Crystal	Symmetry	Case	Theory	Remark	Isotropic component of the ¹⁷⁷Hf hyperfine tensor [MHz]	¹⁷⁷Hf anisotropic hyperfine parameter b (A∥ = a + 2b) [MHz]
HfO₂	#29	Zr-F pair (Zr(Hf)–F(O)), charge 0, spin 1/2, on the O site with 3 Hf at a mean 2.10 Å, about C1 symmetry, nucleus: Hf with 7 O at 2.05 to 2.20 Å, 3.35 Å from the atom with the most spin	DD-PBE0 on HSE06 geometries	hardly checked against measurements for such a metal; the electron may be partly the host's own; the isotropic part lacks core polarization	-5.47	0.97
HfSiO4	I41/amd	Bi on Hf's site, charge 0, spin 1/2, about D2d symmetry, nucleus: Hf with 8 O at 2.09 to 2.26 Å, 6.6 Å from the atom with the most spin, mean of 4 alike	DD-PBE0 on HSE06 geometries	the isotropic part lacks core polarization	3.39	0.32
ordered Hf₀.₅Zr₀.₅O₂	#7	W-La pair (W(Hf)–La(Zr)), polar orthorhombic phase, Hf and Zr in alternate (001) planes, charge -3, spin 1, about C1 symmetry, nucleus: Hf with 7 O at 2.06 to 2.24 Å, 3.34 Å from the atom with the most spin	DD-PBE0 on HSE06 geometries	hardly checked against measurements for such a metal; the isotropic part lacks core polarization	-2.69	0.67